When B on N's site next to C on N's site in h-BN (P63/mmc) (at the measured lattice, charge 0, spin 1/2, about C1 symmetry, nucleus: B with 3 B at 1.59 to 1.76 Å and 1 C at 1.87 Å, part of the defect and with the most spin) is calculated with HSE06 (remark: in a test radical the isotropic part was over 25% off the all-electron value), the principal ¹¹B hyperfine coupling constant of smallest magnitude is -10.6 MHz, the boron-11 HFC principal value (second largest in magnitude) is -12.8 MHz, the largest-magnitude principal value of the ¹¹B hyperfine tensor is 69.6 MHz and the core polarisation term of the ¹¹B isotropic HFCC is -35.6 MHz.